Simulation summary

At the LAK on r2SCAN geometries level, an O atom (bonded to 4 Ga; 2.77 Å from the defect) at interstitial H (charge -1; as a hydroxyl; nearest metals Ga at 2.5 Å, Ga at 2.5 Å, Ga at 2.6 Å, Ga at 2.7 Å and Ga at 2.7 Å) in Ga2O3 in the amorphous state (remark: such values missed their lab check; a learned potential made the glass; metals trap two of the electrons, and in HSE06 such forms are almost never as stable as charge +1; includes a lasting rearrangement of the glass) shows a quadrupole coupling C_Q of ¹⁷O of -4.07 MHz.

At the scalar-relativistic ωB97M-V level, an isolated pair of neutral V and La atoms (lowest electronic state found, relative to the separate atoms) (remark: not checked against measurements) shows an interaction energy (2.2 Å apart) of -1.337 eV.

According to r2SCAN+rVV10, C2H2 adsorbed on bare Si(100), with buckled dimers (p(2×2)) (coverage 0.85 per nm², intact) has a vacuum level shift on adsorption of -0.36 eV.

At the ωB97M-V//ωB97X-D3(BJ) level, the reaction TaCl5(AsH3)(g) + e⁻ → TaCl5⁻(g) + AsH3⁺(g) + e⁻ (remark: not checked against measurements) shows a thermochemical threshold energy at 0 K of 7.45 eV.

At the r2SCAN+rVV10 level, the band of the Ru-O stretch of O bonded to Mo and Ru (one mode per cell) at the reacting site after the step MoOCl4 → MoOCl3* + Cl* on bare Ru(0001) (1.0 nm² cell) (remark: not checked against measurements; the product may have lower forms) shows an infrared intensity (per cell, field normal to the surface) of 1.7 km/mol.

At the LAK on r2SCAN geometries level, an O atom (bonded to 1 Ga and 2 Zn; 2.77 Å from the defect) at an O vacancy holding one H (charge -1; as H on metal; the missing O was bonded to 1 In, 1 Ga and 2 Zn; nearest metals Zn at 1.9 Å, Zn at 2.1 Å, In at 2.7 Å, Ga at 2.7 Å and Zn at 3.1 Å) in InGaZnO4 in the amorphous state (remark: such values missed their lab check; a learned potential made the glass; metals trap two of the electrons, and in HSE06 such forms are almost never as stable as charge +1) shows a quadrupole coupling C_Q of ¹⁷O of 4.30 MHz.

At the optB88-vdW//rev-vdW-DF2 level, *HCOO → *HCO + *O over Ni(111) (remark: not checked against measurements) shows a reaction energy (each species adsorbed separately) of 0.35 eV.

According to transition-state theory on HSE06-D3(BJ)//r2SCAN+rVV10, the reaction PH3(g) → PH2* + H* (dissociative adsorption) at the two atoms of one dimer (bare Si and bare Si) on clean Si-terminated Ge(001)-(2×1) (2.56 nm² cell) (remark: r2SCAN+rVV10 missed its lab check on barriers) has a log10 of the rate constant of crossing the barrier in s⁻¹ (from the adsorbed state, 300 °C) of 6.8, a log10 of the rate constant of crossing the barrier in s⁻¹ (from the adsorbed state, 400 °C) of 7.7 and a log10 of the rate constant of crossing the barrier in s⁻¹ (from the adsorbed state, 500 °C) of 8.3.

At the rev-vdW-DF2//r2SCAN+rVV10 level, the reaction O-H* + MoCl5 → O-MoCl4* + HCl on OH-functionalized 4H-SiC(0001) with one group on each top-layer Si atom (0.98 nm² cell) (remark: r2SCAN+rVV10 missed its lab check on barriers; a higher saddle may lie on the way; on the hexagonally stacked one of this polytype's two terraces) shows an activation barrier (from the adsorbed state) of 0.77 eV and a transition-state energy (relative to the separated reactants) of 0.38 eV.

According to RPBE + dilute-defect thermodynamics, ZrSi (Cmcm) (0.2 at.% excess Si) (remark: the same calculation in r2SCAN missed its lab check on diffusion in compounds) has an effective activation energy at 300 °C of diffusion by the Si vacancy, formation plus migration (along c) of 4.25 eV, an effective activation energy at 300 °C of diffusion by the Zr antisite-vacancy pair, formation plus migration (along c) of 12.14 eV, an effective activation energy at 300 °C of diffusion by the divacancy, formation plus migration (along c) of 5.54 eV and an effective activation energy at 300 °C of diffusion by the Si interstitial, formation plus migration (along c) of 4.75 eV.

At the DFT (PBEsol) level, antipolar orthorhombic (Pbca) Hf0.5Zr0.5O2 with Ca on 3.12% of the cation sites and compensating vacancies on 1.56% of the O sites (clamped to the polar phase's (001) plane at -1% biaxial strain, in its own lowest orientation, one quasi-random Zr16Hf15CaO63 cell) (remark: not checked against measurements) shows a shortest edge of the pseudocubic cell of 4.988 Å, a middle edge of the pseudocubic cell of 5.106 Å and a longest edge of the pseudocubic cell of 5.192 Å.

According to harmonic transition-state theory on optB88-vdW//rev-vdW-DF2, the reaction Hhfac* → hfac* + H* on Rh(211) (Hhfac: hexafluoroacetylacetone (enol), hfac: hexafluoroacetylacetonate) (remark: the same calculation in rev-vdW-DF2 missed its lab check on barriers) has a log10 of the forward rate constant in s⁻¹ (200 °C) of 5.5, a log10 of the forward rate constant in s⁻¹ (300 °C) of 6.9, a log10 of the forward rate constant in s⁻¹ (400 °C) of 7.9, a log10 of the backward rate constant in s⁻¹ (300 °C, per site at unit coverages) of 4.5 and a log10 of the reaction probability per collision from the gas (300 °C) of 0.0.